Simulation summary

- Sc4AlN5 [I4/mmm], +2% uniaxial deformation along [100]: SevenNet-l3i5+D3(BJ) (machine-learned potential) E(ε) − E(0) 4.748 meV/atom, tension-positive uniaxial stress 7.020 GPa
- AgSbS2 [R3m]: r2SCAN lowest optical phonon frequency at Γ (imaginary shown as negative) 15.07 cm-1